DFT results

At the DFT (PBE) level, CuSe$_3$S$_6$ (No. 5) shows a volume per atom of 38 A^3/atom. According to DFT (r2SCAN), CsTiO(PO$_4$) (No. 147) has a volume per atom of 17 A^3/atom. At the DFT (r2SCAN) level, Li$_2$Mg$_3$Pb$_2$ (No. 72) shows a volume per atom of 23 A^3/atom. At the r²SCAN+rVV10 level, TlSnF$_3$ (No. 7) shows a volume per atom of 19 A^3/atom.